DFT results

r²SCAN predicts that intermetallic Ba2Zn3 in R-3m has an electric field gradient Vzz at Ba of -1.36 ×10²¹ V/m², an EFG asymmetry parameter η at the Ba site of 0.00, a Ba quadrupolar coupling magnitude of 7.75 MHz and a highest-frequency Ba NQR line of 3.87 MHz. r2SCAN+rVV10 predicts that C13H11ClO4 in P-1 has a chlorine 3p occupation number per atom of 5.1 and a Cl 3p-band center vs. VBM (occupied states) of -2.62 eV. r²SCAN gives Sr2Pd2Sn in C2/c an imaginary part of the dielectric constant due to interband transitions at 3 eV of 7.2 and an imaginary part of the dielectric constant due to interband transitions at 5 eV of 4.7. r2SCAN+U predicts that CaLaAgFeO6 in P1 has a stiffness coefficient c45 of -2.1 GPa, a stiffness coefficient c46 of 3.9 GPa and a stiffness coefficient c56 of -1.3 GPa. r2SCAN + spin-orbit coupling gives C3H6O2 in P21/c a magnitude of the valence-band spin splitting of 0.00 meV, a VB spin-splitting coefficient α of 0.00 eV Å, a conduction-electron spin splitting of 0.00 meV and a linear spin-splitting coefficient of the conduction band of 0.00 eV Å. r²SCAN gives Ca2Ir5Ga4 in Fmmm a stiffness coefficient c11 of 233 GPa, a stiffness coefficient c12 of 79.8 GPa, a stiffness coefficient c13 of 126 GPa, a stiffness coefficient c22 of 172 GPa, a stiffness coefficient c23 of 108 GPa and a stiffness coefficient c33 of 218 GPa. r²SCAN predicts that Ti2V4C3P3 in C2/c has a reflectance at a wavelength of 450 nm of 45 %, a reflectance at a wavelength of 550 nm of 49 %, a reflectance at a wavelength of 633 nm of 52 % and a reflectance at a wavelength of 650 nm of 52 %. r²SCAN gives intermetallic Sc4AuGa3 in P4/mmm an imaginary part of the dielectric constant due to interband transitions at 0.5 eV of 35, an imaginary part of the dielectric constant due to interband transitions at 0.75 eV of 47, an imaginary part of the dielectric constant due to interband transitions at 1 eV of 38, an imaginary part of the dielectric constant due to interband transitions at 1.25 eV of 40, an imaginary part of the dielectric constant due to interband transitions at 1.5 eV of 31 and an imaginary part of the dielectric constant due to interband transitions at 2 eV of 21. r²SCAN gives YNi5Si3 (yttrium nickel silicide) in Pnma a partial DOS of Y 4d states at EF per eV and Y atom of 0.53, a partial DOS of Ni 3d states at EF per eV and Ni atom of 0.45 and a partial DOS of Si 3p states at EF per eV and Si atom of 0.29. r²SCAN predicts that Cu2O(SeO4) in C2/m has a ΔE to next VB (same spin) of 0.00 eV. r²SCAN gives MoCoP in Pnma a μ0M of 0.045 T and a degree of spin polarisation at the Fermi energy of 38 %. r²SCAN predicts that NiPSe in Pmn2_1 has a ratio of absorption cross-section to particle volume for a small sphere suspended in water at wavelengths of 400 to 700 nm of 12 μm²/μm³ and a ratio of absorption cross-section to particle volume for a small sphere suspended in water at wavelengths of 700 to 1350 nm of 7.6 μm²/μm³.